Computed values

We ran DFT (PBEsol) on wolframite-type magnesium tungstate(001) surface (7.4 Å slab) and found that its surface energy γ is 1.32 J/m².
When orthorhombic Pb3GeSn2(010) surface [Imm2] (20.9 Å slab) is calculated with r2SCAN meta-GGA (remark: doubtful: it includes the strain energy of another functional's geometry), the surface energy γ is 0.54 J/m².
When the (110) facet of cubic MnFe2Si (manganese iron silicide) [Fm-3m] (7.8 Å slab) is calculated with DFT (PBEsol) (remark: doubtful), the surface energy γ is 2.69 J/m².
We ran r2SCAN meta-GGA on the (11-20) surface of LiMoC2 [R-3m] (6.1 Å film) and found that its surface energy γ is 0.97 J/m².
We ran DFT (PBE) on orthorhombic ordered W0.75Mo0.25(010) surface [Immm] (4.5 Å slab) and found that its surface energy γ is 3.00 J/m².
We ran SevenNet-l3i5 (machine-learned potential) on monoclinic Te2GeO6(010) surface [P21/c] (13.8 Å slab) and found that its surface energy γ is 0.68 J/m².
When monoclinic CsVAs2Te7(100) surface [C2] (15.9 Å slab) is calculated with DFT (PBE), the surface energy γ is 0.15 J/m².
We ran TPSS on the (010) surface of Li5AlO4 [Pmmn] (9.6 Å film) (remark: doubtful: it includes the strain energy of another functional's geometry) and found that its surface energy γ is 0.95 J/m².
We ran DFT (PBE) on hexagonal Sc-V compound Sc2V(11-20) surface [P-6m2] (7.0 Å slab) (remark: doubtful: it includes the strain energy of another functional's geometry) and found that its surface energy γ is 1.57 J/m².
We ran DFT (PBEsol) on the (010) facet of monoclinic Sc2S3 (scandium(III) sulfide) [C2/m] (10.9 Å slab) and found that its surface energy γ is 0.58 J/m².
When rhombohedral ordered Mg0.5Zn0.5O(11-20) surface [R-3m] (9.0 Å slab) is calculated with DFT (PBE) (remark: doubtful: it includes the strain energy of another functional's geometry), the surface energy γ is 1.77 J/m².
When the (0001) surface of Rh2O3 [R-3c] (14.0 Å film) is calculated with r2SCAN+D3(BJ), the surface energy γ is 1.86 J/m².
We ran PET-OMat-S (machine-learned potential) on monoclinic Ag-Al compound AgAl3(001) surface [C2/m] (9.6 Å slab) and found that its surface energy γ is 0.79 J/m².
When orthorhombic Ta-Mo compound TaMo5(010) surface [Cmmm] (13.5 Å slab) is calculated with EAM (force field), the surface energy γ is 2.08 J/m².
When hexagonal La-Au compound LaAu3(0001) surface [P63/mmc] (9.4 Å slab) is calculated with vdW-DF-cx (remark: doubtful: it includes the strain energy of another functional's geometry), the surface energy γ is 1.47 J/m².
When the (010) surface of RuVO4 [Cmmm] (13.1 Å film) is calculated with DFT-LDA, the surface energy γ is 1.03 J/m².